crystal & case & functional & remark & result \\
\hline
silicon-rich hydrogenated amorphous silicon nitride (SiN:H) with 13% H (modelled as Si52N56H16) & reaction Si-Si + H2 → Si-H + H-Si of one molecule with one Si-Si bond, at one 2.6 Å bond picked for a low transition state, with the attacked Si bonded to 2 N and 2 Si, and the leaving Si to 1 N and 3 Si at angles of 109°, 112° and 126° to the bond, in the product & r²SCAN+rVV10 & the glass is a bond-switching model & QTAIM charge of the attacked Si center 2.26 e; QTAIM charge of the leaving Si atom 1.66 e; Bader charge of the molecule's attacking hydrogen -0.66 e; transferred-H Bader charge -0.67 e \\
a-SiOCN (11 at.% H, Si$_{40}$O$_{40}$N$_{18}$C$_{10}$H$_{14}$ supercell) & reaction Si-O + CH3OH → Si-OCH3 + H-O of one molecule with one Si-O bond, at a representative 1.62 Å bond without the molecule present, the attacked Si binds 2 O and 2 N and the leaving O binds 2 Si at 130° to the bond & r²SCAN+rVV10 & the glass is a bond-switching model & QTAIM charge of the attacked Si center 3.17 e; QTAIM charge of the leaving O atom -1.63 e \\
hydrogenated amorphous silicon, with 10% H (modelled as H12Si108) & reaction Si-Si + HBr → Si-Br + H-Si of one molecule with one Si-Si bond, at one 2.33 Å bond picked for a low transition state, with the attacked Si bonded to 4 Si, and the leaving Si to 4 Si at angles of 89°, 111° and 134° to the bond, at the transition state & r²SCAN+rVV10 & a learned potential made the glass; other bonds change too; the attacked bond doesn't fully break & QTAIM charge of the attacked Si center 0.22 e; QTAIM charge of the leaving Si atom 0.25 e; AIM charge on the bromine atom from the reactant molecule -0.56 e; transferred-H Bader charge -0.57 e \\
amorphous-phase HfSiO$_4$ & reaction Si-O + HBr → Si-Br + H-O of one molecule with one Si-O bond, prior to gas exposure, at one typical 1.6 Å bond between the Si to be attacked (bound to 4 O) and the leaving O (bound to 2 Si, bond angle 131°) & r²SCAN+rVV10 & a learned potential made the glass & QTAIM charge of the attacked Si center 3.25 e; QTAIM charge of the leaving O atom -1.63 e \\